Simulation summary

heavily Se-doped 4H-SiC (P6_3mc) with 6.25% substitution on the C sublattice (3.0×10²¹ cm⁻³), periodic array of neutral dopants, site beside 4 Si (hexagonal), at the undoped r2SCAN lattice, a competing form, moved to the site beside 4 Si (quasi-cubic), site symmetry 3m by r²SCAN (remark: not checked against measurements) => ΔE relative to the most stable form with 3m site symmetry 0.19 eV, mean radius R_1 of the first coordination shell of Se 2.290 angstrom, distance from Se to its closest neighboring atom 2.221 angstrom, maximum nearest-neighbour distance of Se 2.313 angstrom, shift of Se away from its nominal lattice site 0.06 angstrom
4H-SiC (P63mc) with Ti on 2.78% of the Si sites (1.3×10²¹ cm⁻³), periodic array of neutral dopants, site beside 4 C (quasi-cubic), at the undoped r2SCAN lattice, a competing form, moved to the site beside 4 C (hexagonal), site symmetry 3m by r²SCAN (remark: not checked against measurements) => ΔE relative to the most stable form with 3m site symmetry 0.11 eV, mean radius R_1 of the first coordination shell of Ti 1.996 angstrom, distance from Ti to its closest neighboring atom 1.995 angstrom, maximum nearest-neighbour distance of Ti 1.997 angstrom, shift of Ti away from its nominal lattice site 0.01 angstrom